DFT results

Within r2SCAN, lithium monophosphide (space group No. 14) is found to have a shear modulus of 29 GPa and a Young's modulus of 70 GPa.

Ti5VCrBi (space group No. 160) was studied in PBEsol, where its shear modulus equals 46 GPa and its Young's modulus equals 123 GPa.

MgBe8C3N2 (space group No. 119) was studied in r2SCAN, where its shear modulus equals 170 GPa and its Young's modulus equals 393 GPa.

SmScFe2Si2 (space group No. 129) was studied in r2SCAN, where its shear modulus equals 53 GPa and its Young's modulus equals 133 GPa.